amorphous In-Ga-O with In:Ga = 1:5, Ga atom (bonded to 4 O; 3.89 Å from the defect) at an O vacancy (charge +2; the missing O was bonded to 2 In and 2 Ga; nearest metals Ga at 1.7 Å, Ga at 2.2 Å, In at 2.5 Å, In at 2.9 Å and Ga at 3.1 Å) / HSE06 on r2SCAN geometries (remark: such values missed their lab check; a learned potential made the glass; includes a lasting rearrangement of the glass) / gallium-71 quadrupolar coupling C_Q 20.2 MHz
amorphous Ga-Zn-O with Ga:Zn = 5:1, Ga atom (bonded to 4 O; 3.91 Å from the defect) at an O vacancy (charge +2; the missing O was bonded to 3 Ga; nearest metals Ga at 1.9 Å, Ga at 2.8 Å, Ga at 2.9 Å, Ga at 3.1 Å and Ga at 3.6 Å) / LAK on r2SCAN geometries (remark: such values missed their lab check; a learned potential made the glass; includes a lasting rearrangement of the glass) / gallium-71 quadrupolar coupling C_Q 18.5 MHz